Computed values

r2SCAN run on ZrN in Fm-3m, free-standing 2.29 nm thick (100) film, 10 atomic layers (remark: this method missed its lab check on elements' work functions) finished: work function = 2.12 eV
PBEsol on rescaled r2SCAN geometries run on AuAl2 in Fm-3m, free-standing 0.21 nm thick (110) film, 1 atomic layer (remark: this method missed its lab check on elements' work functions) finished: work function = 4.33 eV
RPBE//r2SCAN+rVV10 run on initially bare CoSi2(111), ending in a Si-Co-Si trilayer, after adsorbing 16.4 Br per nm², 1.10 nm² cell (remark: a rebuilt layer, which a real surface needn't reach; r2SCAN+rVV10's magnetism here may be an artefact) finished: work function Φ = 4.86 eV, change in work function from the unmodified surface = -0.19 eV
PBEsol on rescaled r2SCAN geometries run on Al3Ir in P6_3/mmc, free-standing 0.63 nm diameter [0001] nanowire, 16 atoms per repeat, as Al12Ir4 (remark: this method missed its lab check on elements' work functions; partly reconstructed from the ideal cut; counted from a Fermi level inside its gap) finished: work function = 4.45 eV
rev-vdW-DF2 run on an adlayer of IrCp on Ir(100), 1.86 nm² cell finished: work function for an areal density of 2.1 adsorbates per nm² = 4.02 eV, mean Bader charge per adsorbate at 2.1 per nm² = 0.14 e, work function for an areal density of 2.7 adsorbates per nm² = 3.90 eV, mean Bader charge per adsorbate at 2.7 per nm² = 0.10 e, work function for an areal density of 3.2 adsorbates per nm² = 3.81 eV, mean Bader charge per adsorbate at 3.2 per nm² = 0.08 e
RPBE on rescaled r2SCAN geometries run on PdSi in Pnma, free-standing 0.17 nm thick (010) film, 1 atomic layer (remark: this method missed its lab check on elements' work functions; as cut, the layer is separate chains rather than a bonded sheet; partly reconstructed from the ideal cut) finished: work function = 4.54 eV
RPBE on rescaled r2SCAN geometries run on trimolybdenum silicide in Pm-3n, free-standing 0.96 nm diameter [100] nanowire, 24 atoms per repeat, as Mo18Si6 (remark: this method missed its lab check on elements' work functions) finished: work function = 4.14 eV
PBEsol run on cobalt in Fm-3m, free-standing 1.27 nm diameter [110] nanowire, 30 atoms per repeat (remark: this method missed its lab check on elements' work functions) finished: work function = 4.70 eV
RPBE on rescaled PBEsol geometries run on nickel in Fm-3m, free-standing 1 nm thick (111) film, 5 atomic layers (remark: this method missed its lab check on elements' work functions) finished: work function = 4.81 eV
rev-vdW-DF2//r2SCAN+rVV10 run on initially bare Au(100), after adsorbing 3.0 I per nm², 1.34 nm² cell (remark: r2SCAN+rVV10 missed its lab check on level shifts) finished: work function Φ = 5.20 eV, change in work function from the unmodified surface = -0.11 eV
r2SCAN run on rhodium in Fm-3m, free-standing 1.67 nm diameter [110] nanowire, 43 atoms per repeat (remark: this method missed its lab check on elements' work functions; magnetic here, unlike the bulk, perhaps spuriously) finished: work function = 4.88 eV
PBEsol on rescaled r2SCAN geometries run on osmium monosilicide in Pm-3m, free-standing 0.79 nm diameter [110] nanowire, 16 atoms per repeat, as Os8Si8 (remark: this method missed its lab check on elements' work functions) finished: work function = 4.70 eV
PBEsol on rescaled r2SCAN geometries run on Cu3Al in Pmmn, free-standing 0.77 nm diameter [010] nanowire, with the a axis shorter than b, 20 atoms per repeat, as Al5Cu15 (remark: this method missed its lab check on elements' work functions) finished: work function = 4.47 eV
RPBE on rescaled r2SCAN geometries run on PtAl2 in Fm-3m, free-standing 0.47 nm diameter [100] nanowire, 6 atoms per repeat, as Al4Pt2 (remark: this method missed its lab check on elements' work functions) finished: work function = 4.21 eV
RPBE//r2SCAN+rVV10 run on I-covered Al(100) at a coverage of 0.8 I atoms/nm², starting from the clean surface, 1.27 nm² cell (remark: r2SCAN+rVV10 missed its lab check on level shifts) finished: work function Φ = 4.28 eV, change in work function from the unmodified surface = 0.04 eV
r2SCAN run on TaAs in I41md, free-standing 1.17 nm thick (001) film, 8 atomic layers, unlike faces with the top one Ta-terminated, with 8.4 N atoms/nm² adsorbed in an ordered layer on the top face (remark: this method missed its lab check on elements' work functions) finished: average work function of the top and bottom surfaces = 6.08 eV